formula & case & functional & remark & result \\
\hline
Au_Ru substitutional defect in amorphous Ru$_{37}$Ta$_{37}$N$_{26}$ & mean of the per-site values & RPBE on r2SCAN geometries & not checked against measurements; a learned potential made the glass; only 1 site gave a value; sites were chosen for an easy hop of the host's atom & barrier to hop into a neighbouring Ru vacancy 0.12 eV; activation energy of the vacancy hop relative to Ru's own (barrier difference less binding) -0.73 eV \\
Rh on Ru's site in amorphous Ru37Ta37N26 & mean over sites & RPBE on r2SCAN geometries & not checked against measurements; a learned potential made the glass; only 2 sites gave a value; sites were chosen for an easy hop of the host's atom & barrier to hop into a neighbouring Ru vacancy 1.23 eV \\
Si on Ru's site in amorphous Ru37Ta37N26 & mean over sites & RPBE on r2SCAN geometries & not checked against measurements; a learned potential made the glass; only 2 sites gave a value; sites were chosen for an easy hop of the host's atom & barrier to hop into a neighbouring Ru vacancy 1.27 eV \\